Simulation summary

Calculations on YMoF6 (Fm-3m) with r2SCAN+U yield a formation energy of -3.60 eV/atom.
Calculations on Ca2Pd3B (R-3m) with DFT-r2SCAN yield a formation energy of -0.42 eV/atom.
With DFT-r2SCAN, we obtain for Mg2VO3 (C2/m) a formation energy of -2.71 eV/atom.
Calculations on As3S6I (P-1) with r2SCAN+D4 yield a formation energy of -0.05 eV/atom.